DFT results

Q: What does DFT (PBEsol) give for rhombohedral CsErS2 (space group R-3m) (+2.4% biaxial strain in the (0001) plane, other dimensions held)?
A: The avg. NN distance r_NN is 2.941 Å, the minimum first-shell coordination distance d_min of Cs is 3.485 Å and the largest Cs–ligand distance in the first coordination shell is 3.485 Å.

Q: What does HSE06 hybrid DFT give for BaTiS3 (space group Cmmm) (on the lattice of BaHfS3)?
A: The avg. NN distance r_NN is 2.588 Å and the mean distance between the titanium site and the 6 closest atoms is 2.483 Å.

Q: What does HSE06 hybrid DFT give for anti-Ruddlesden-Popper Ca4Sb2O (space group I4/mmm) (on the lattice of Ca4Bi2O)?
A: The avg. NN distance r_NN is 2.725 Å and the mean distance between the antimony site and the 9 closest atoms is 3.329 Å.

Task: estimate the r2SCAN meta-GGA result for tetragonal Mg4RhCu (space group I422) (+4.5% shear strain between [110] and [001]).
Answer: avg. NN distance r_NN 2.657 Å, minimum first-shell coordination distance d_min of Mg 2.643 Å and largest Mg–ligand distance in the first coordination shell 3.571 Å

Task: estimate the r2SCAN meta-GGA result for LaCu2Ga3 (space group P6/mmm) (+1.6% biaxial strain in the (10-10) plane, other dimensions held).
Answer: avg. NN distance r_NN 2.692 Å, minimum first-shell coordination distance d_min of Cu 2.592 Å and largest Cu–ligand distance in the first coordination shell 2.619 Å

Task: estimate the r2SCAN meta-GGA result for rhombohedral HfCuPd3Zn (space group R3m) (on the lattice of HfMn3CuZn).
Answer: avg. NN distance r_NN 2.480 Å and mean distance between the palladium site and the 6 closest atoms 2.373 Å

Task: estimate the r2SCAN meta-GGA result for orthorhombic ordered InP0.25As0.25Sb0.5 (space group Pmm2) (+1% biaxial strain in the (001) plane, other dimensions held).
Answer: avg. NN distance r_NN 2.716 Å, minimum first-shell coordination distance d_min of As 2.686 Å and largest As–ligand distance in the first coordination shell 2.690 Å

Task: estimate the DFT (PBEsol) result for Cr3Si-type V3Ge (-1.5% uniaxial strain along [001], other dimensions held).
Answer: avg. NN distance r_NN 2.384 Å, minimum first-shell coordination distance d_min of V 2.305 Å and largest V–ligand distance in the first coordination shell 2.884 Å

Task: estimate the DFT (PBEsol) result for monoclinic ZnV2O6 (space group C2) (+1.5% biaxial strain in the (100) plane, other dimensions held).
Answer: avg. NN distance r_NN 1.739 Å, minimum first-shell coordination distance d_min of O 1.651 Å and largest O–ligand distance in the first coordination shell 1.976 Å

Q: What does r2SCAN meta-GGA give for triclinic MgGaAlSeS2Te (space group P1) (+1.6% biaxial strain in the (001) plane, other dimensions held)?
A: The avg. NN distance r_NN is 2.381 Å, the minimum first-shell coordination distance d_min of S is 2.274 Å and the largest S–ligand distance in the first coordination shell is 2.515 Å.

Task: estimate the rVV10 result for GeSe (space group P21/m) (on the lattice of GeS).
Answer: avg. NN distance r_NN 2.593 Å and mean distance between the selenium site and the 3 closest atoms 2.621 Å

Task: estimate the DFT (PBEsol) result for orthorhombic Au2B (space group Pnnm) (on the lattice of Pt2B).
Answer: avg. NN distance r_NN 2.127 Å and mean distance between the gold site and the 3 closest atoms 2.158 Å